Calculated properties

Compound; Symmetry; System; Theory; Remark; Result
(001) silicon surface; -; 5.5 Å slab, dangling bonds saturated with H; DFT-PBE; -; ionization potential 5.4 eV
Ta2NbN3; P-6; neutral nitrogen vacancy, 36 atoms per supercell; DFT-PBEsol; -; density of states within about 0.4 eV of the Fermi level 0.199 states/eV per atom
(110) CuGaAl surface; F-43m; thickness t = 6.1 Å; PBE+D4; doubtful: it includes the strain energy of another functional's geometry; surface energy 1.5 J/m²
ordered Sn0.25Ge0.25Si0.5O2; P1; -; rigid-ion Morse (force field); -; bulk modulus 3 GPa
(010) HfZrNbN3 surface; Imm2; thickness t = 4.5 Å; DFT-PBEsol; -; work function 2.8 eV
(001) iridium dioxide surface; Pa-3; thickness t = 4.9 Å; DFT-r2SCAN; -; work function 5.5 eV
Bi3SbTe4Se2; -; sheet; DFT-PBE; -; ionization potential 5.4 eV
(110) LaTaN2O surface; Fmmm; thickness t = 11.2 Å; HSEsol; -; electron affinity 3.3 eV